Calculated properties

Crystal & Symmetry & Theory & Largest lasting moment of a d shell in the paramagnet [μB] & Largest instantaneous moment of a d shell [μB] & Mass enhancement of the quasiparticles \\
\hline
Pd$_3$TeSe$_5$ & P3m1, no. 156 & PBEsol+DMFT & 0.052 & 0.947 & 1.035 \\